DFT results

When the reaction Ru(PhEt)* + H2 → Ru(H2)* + PhEt (with the co-reactant's H-H bond parted) on AlN(0001), with NH2 on three in four of the top Al atoms and NH3 on the rest, carrying the product of Ru(PhEt)(Et-chd) → Ru(PhEt)* + Et-chd (1.00 nm² cell) is calculated with r2SCAN+rVV10 (remark: the polar slab has an unscreened field; the precursor's own reaction is doubtful), the lower bound on the transition state's imaginary frequency is 183 cm-1 and the zero-point correction to the transition-state energy (relative to the separated reactants) is 0.09 eV.